Computed values

[r²SCAN] CaSc(BO3)2 (R-3): reflectance (450 nm) = 4 %, reflectance (550 nm) = 4 %, reflectance (633 nm) = 7 %, reflectance (650 nm) = 7 %
[r2SCAN shifted to the HSE06 gap with spin–orbit coupling] FrBa2Zn2F9 (R3m): onset of direct absorption at 1 per μm = 7.45 eV, theoretical onset above band gap = 0.50 eV, onset of direct absorption at 10 per μm = 8.73 eV, direct absorption at 589 nm = 0.00 per μm, efficiency of an ideal solar cell 0.5 μm thick by direct absorption = 0.0 %
[r2SCAN+rVV10] ordered K0.5Na0.5CaBr3 (R3): formation energy = -2.1 eV/atom
[r2SCAN+rVV10 shifted to the HSE06 gap] ordered Rb0.5K0.5HBr2 (I422): onset of direct absorption at 1 per μm = 5.76 eV, theoretical onset above band gap = 0.02 eV, onset of direct absorption at 10 per μm = 6.48 eV, direct absorption at 589 nm = 0.00 per μm, efficiency of an ideal solar cell 0.5 μm thick by direct absorption = 0.0 %
[r²SCAN] Mg2Hf3Pt3 (P63/mcm): unscreened plasma energy of free electrons = 3.35 eV, least unscreened plasma energy over polarisations = 3.27 eV, lowest plasmon = 14.71 eV, plasmonic quality −ε1/ε2 at 633 nm = 0.17, sunlight absorbed by an opaque piece = 42 %, daylight through a 10 nm film = 23 %
[r2SCAN+rVV10] BaLa4Sb5 (Immm): resistivity times mean free path along worst axis = 45.3 ×10⁻¹⁶ Ω m²
[r2SCAN+rVV10 shifted to the HSE06 gap] Bi2Cu2Al2S3Cl8 (P63/m): theoretical onset above band gap = 0.34 eV, onset of direct absorption at 10 per μm = 2.96 eV, direct absorption at 589 nm = 0.00 per μm, efficiency of an ideal solar cell 0.5 μm thick by direct absorption = 9.1 %
[r²SCAN] ScCmGe2O7 (C2): volume = 13 Å³/atom
[r²SCAN] ordered Rb0.5Li0.5OsO4 (C2/m): electrons per atom (filled shells, Rb 4p) = 6.0, band centre from the valence band top (filled shells, Rb 4p) = -10.61 eV, electrons per atom (filled shells, Os 5d) = 4.8, band centre from the valence band top (filled shells, Os 5d) = -7.25 eV, electrons per atom (filled shells, O 2p) = 4.7, band centre from the valence band top (filled shells, O 2p) = -4.77 eV
[r²SCAN] LaYPt2 (Amm2): electrons per atom (filled shells, La 5d) = 2.2, band centre from the Fermi level (filled shells, La 5d) = -2.88 eV, electrons per atom (filled shells, La 4f) = 0.2, band centre from the Fermi level (filled shells, La 4f) = -2.50 eV, electrons per atom (filled shells, Y 4d) = 1.9, band centre from the Fermi level (filled shells, Y 4d) = -2.63 eV
[r2SCAN+rVV10] HfSnCl6 (P-31c): field gradient Vzz (Hf) = 1.17 ×10²¹ V/m², field gradient's asymmetry (Hf) = 0.00, quadrupole coupling size (Hf) = 95.3 MHz, highest NQR line (Hf) = 20.4 MHz, field gradient Vzz (Sn) = 2.55 ×10²¹ V/m², field gradient's asymmetry (Sn) = 0.00
[r²SCAN] Sr4AgAu2 (Cm): states at the Fermi level = 0.65 per eV per atom
[r²SCAN] Ti4VFe (C2/m): field gradient Vzz (V) = -1.39 ×10²¹ V/m², field gradient's asymmetry (V) = 0.79, quadrupole coupling size (V) = 1.75 MHz, highest NQR line (V) = 0.350 MHz, field gradient Vzz (Fe) = 1.62 ×10²¹ V/m², field gradient's asymmetry (Fe) = 0.15
[r²SCAN] Rh2HfSi (Cmcm): absorption of a small sphere in water (400 to 700 nm) = 13 μm²/μm³, absorption of a small sphere in water (700 to 1350 nm) = 4.4 μm²/μm³
[r2SCAN+U] Ca2TaWO6 (P21/c): nearest neighbours (Ta–O) = 1.98 Å, nearest neighbours (W–O) = 2.11 Å, nearest neighbours (Ca–O) = 2.32 Å
[r²SCAN] Sr2Ta2O7 (C2/m): mean Bader basin volume (Sr) = 17.8 Å³, mean Bader basin volume (Ta) = 11.3 Å³, mean Bader basin volume (O) = 19.5 Å³
[r²SCAN] HfNiAl (P-62m): permittivity at 633 nm (ε1) = 8.0, permittivity at 633 nm (ε2) = 29
[HSE] Sr2ZnBiP (Cmc21): theoretical least direct gap = 0.26 eV, theoretical band gap with spin-orbit coupling = 0.10 eV, theoretical least direct gap with spin-orbit coupling = 0.16 eV
[r²SCAN] Zr3ON (R-3): absorption of a small sphere in water (400 to 700 nm) = 16 μm²/μm³, absorption of a small sphere in water (700 to 1350 nm) = 5.1 μm²/μm³
[r²SCAN] Sc3RhPtGa3Ge (P-6): electrons per atom (filled shells, Sc 3d) = 1.8, band centre from the Fermi level (filled shells, Sc 3d) = -2.26 eV, electrons per atom (filled shells, Rh 4d) = 8.4, band centre from the Fermi level (filled shells, Rh 4d) = -2.68 eV, electrons per atom (filled shells, Pt 5d) = 8.9, band centre from the Fermi level (filled shells, Pt 5d) = -3.97 eV
[r²SCAN] Au4SnP10 (R3m): reflectance (450 nm) = 45 %, reflectance (550 nm) = 46 %, reflectance (633 nm) = 43 %, reflectance (650 nm) = 41 %
[r2SCAN+U] SrMg14NiO16 (Pmmm): electron mass (along a) = 21 m_e
[r²SCAN] EuMo2Ge2N (P4/mmm): interband ε2 (0.5 eV) = 47, interband ε2 (0.75 eV) = 31, interband ε2 (1 eV) = 26, interband ε2 (1.25 eV) = 21, interband ε2 (1.5 eV) = 18, interband ε2 (2 eV) = 22
[r2SCAN+rVV10] C16H28N6O16U2 (P-1): electrons per atom (filled shells, N 2p) = 3.0, band centre from the valence band top (filled shells, N 2p) = -6.18 eV, electrons per atom (filled shells, H 1s) = 0.7, band centre from the valence band top (filled shells, H 1s) = -5.36 eV, electrons per atom (filled shells, U 6d) = 1.7, band centre from the valence band top (filled shells, U 6d) = -4.05 eV